Ba8Pt3Au in R-3m was studied in r²SCAN+rVV10, where its Fermi-level density of states equals 0.69 per eV per atom.
Within DFT (r2SCAN), Au$_{2}$Mg$_{6}$Pt in #71 is found to have a Fermi-level density of states of 0.43 per eV per atom.
CaCu2In in Pmma was studied in DFT (r2SCAN), where its Fermi-level density of states equals 0.39 per eV per atom.
Within DFT (r2SCAN), Ga$_{3}$Rh$_{2}$Zr$_{2}$ in #12 is found to have a Fermi-level density of states of 0.47 per eV per atom.